{"formula": "ScPtAs", "sg": "F-43m", "xc": "DFT-LDA", "enthalpy of formation [eV per atom]": -1.16}
{"formula": "CaGeHIn", "sg": "P3m1", "xc": "r²SCAN", "enthalpy of formation [eV per atom]": -0.40}